Calculated properties

Within vdW-DF2, a neutral Hf vacancy in Hf₃S₅Te (P31m, trigonal) (54-atom cell) (remark: doubtful: the moment doesn't fit the electron count, so bands are partly filled on this k-mesh) is found to have a net spin moment of the cell of 0.858 μB and a largest spin moment on one atom of 0.355 μB.

Si substituting for N (site 1 of 3) in InGa5N3As3 (P3m1) (1 in 12) was studied in r²SCAN+rVV10 (remark: doubtful: the moment doesn't fit the electron count, so bands are partly filled on this k-mesh), where its net spin moment of the cell equals 0.734 μB and its largest spin moment on one atom equals 0.085 μB.

Within HSE, Fe substituting for Cd in wurtzite CdSe (P63mc) (1 in 18) is found to have a net spin moment of the cell of 4 μB and a largest spin moment on one atom of 3.550 μB.

Cd substituting for Sc in SrSc2O4 (Fd-3m) (1 in 8) was studied in r²SCAN, where its net spin moment of the cell equals 1 μB and its largest spin moment on one atom equals 0.180 μB.